Q: What does HSE06-D3//r²SCAN+rVV10 give for Si(nPr)(OMe)3 adsorbed on α-cristobalite SiO2(101) with 2.4 OSiMe3 and 2.4 OH per nm² (coverage 0.61 per nm², intact) (remark: not checked against measurements; distant slab atoms move, so it may depend on the cell's size; one of several forms of this termination)?
A: The adsorption energy (negative if bound) is -0.76 eV.